## ZrRh2Pt [P4/mmm]
r2SCAN results
states at Fermi level with spin-orbit coupling: 0.60 per eV per atom
cohesive energy with spin-orbit coupling: 6.22 eV/atom

## monoclinic CsLiCrTe3 [P21/m]
r2SCAN+rVV10 results
states at Fermi level with spin-orbit coupling: 0.26 per eV per atom

## HfTi2Fe4As4 [Pm]
r2SCAN results
states at Fermi level with spin-orbit coupling: 0.40 per eV per atom

## Zr3Sn [Cmcm]
r2SCAN results
states at Fermi level with spin-orbit coupling: 0.69 per eV per atom

## orthorhombic WIr2 [Pnma]
r2SCAN results
states at Fermi level with spin-orbit coupling: 0.21 per eV per atom
cohesive energy with spin-orbit coupling: 7.15 eV/atom

## monoclinic TaW8Mo3 [C2/m]
r2SCAN results
states at Fermi level with spin-orbit coupling: 0.34 per eV per atom

## tetragonal Cu2AsTe4 [P-42m]
r2SCAN+rVV10 results
states at Fermi level with spin-orbit coupling: 0.57 per eV per atom

## tetragonal Nb3Au2 [I4/mmm]
r2SCAN results
states at Fermi level with spin-orbit coupling: 0.70 per eV per atom

## monoclinic La6PtS5 [C2/m]
r2SCAN+rVV10 results
states at Fermi level with spin-orbit coupling: 0.46 per eV per atom
cohesive energy with spin-orbit coupling: 6.05 eV/atom

## orthorhombic Pd6Au5Zn [Cmmm]
r2SCAN results
states at Fermi level with spin-orbit coupling: 0.32 per eV per atom

## monoclinic Rh6Ir2Pt [C2/m]
r2SCAN results
states at Fermi level with spin-orbit coupling: 1.18 per eV per atom
cohesive energy with spin-orbit coupling: 5.53 eV/atom

## tetragonal HfZrAg2 [P4mm]
r2SCAN results
states at Fermi level with spin-orbit coupling: 0.54 per eV per atom

## Sc5IrAu2 [Pbam]
r2SCAN results
states at Fermi level with spin-orbit coupling: 0.72 per eV per atom

## Y4IrTe2S [P2/m]
r2SCAN+rVV10 results
states at Fermi level with spin-orbit coupling: 0.50 per eV per atom

## monoclinic Sr3IrZn3 [C2/m]
r2SCAN results
states at Fermi level with spin-orbit coupling: 0.59 per eV per atom

## orthorhombic Pd5PtCu2 [Pbam]
r2SCAN results
states at Fermi level with spin-orbit coupling: 1.02 per eV per atom